First-principles data

optB88-vdW//rev-vdW-DF2 run on transfer of the CF3C(O)CC(CF3)O ligand from adsorbed Cu(CF3C(O)CC(CF3)O) to the Cu(111) surface, giving Cu* and CF3C(O)CC(CF3)O* (remark: this method puts whole depositions too far uphill) finished: reaction energy (each species adsorbed separately) = 0.16 eV
RPBE//rev-vdW-DF2 run on elementary step CN* -> C* + N* on the Mo(110) surface (remark: not checked against measurements) finished: reaction energy (each species adsorbed separately) = -0.43 eV
RPBE//rev-vdW-DF2 run on reaction MoH(NH2)Cp2* → MoHCp2* + NH2* on Mo/N-terminated β-Mo2N(001) (remark: this method puts whole depositions too far uphill) finished: reaction energy (each species adsorbed separately) = 0.00 eV
RPBE//rev-vdW-DF2 run on reaction Al(N(CH3)2)2(CH3O)* → Al(N(CH3)2)2* + CH3O* on Al-terminated Al3Ta(110) (remark: this method puts whole depositions too far uphill) finished: reaction energy (each species adsorbed separately) = 0.34 eV
r2SCAN+rVV10//rev-vdW-DF2 run on Ta(NH2)I* + HI* formation from Ta(NH2)(HI)I* on the (10-11) plane of ε-TaN with a terminating N layer (remark: this method puts whole depositions too far uphill) finished: reaction energy (each species adsorbed separately) = -0.48 eV
r2SCAN+rVV10//rev-vdW-DF2 run on the reaction SiH2OCH(CH3)2* → SiHOCH(CH3)2* + H* on Si-terminated C54-TiSi2(111) (remark: not checked against measurements) finished: reaction energy (each species adsorbed separately) = -0.11 eV
optB88-vdW//rev-vdW-DF2 run on CH2C(O)CHC(CH2)O* → CH2CCHC(CH2)O* + O* on the Sc/Si-terminated ScSi(010) surface (lattice constants c < a < b) (remark: not checked against measurements; the program warned about an electronic state) finished: reaction energy (each species adsorbed separately) = -0.01 eV
RPBE//rev-vdW-DF2 run on CH3OH(ads) → CH3(ads) + OH(ads) on RhSi(011) with Si termination, MnP structure type, axes b < a < c (remark: not checked against measurements) finished: reaction energy (each species adsorbed separately) = -1.80 eV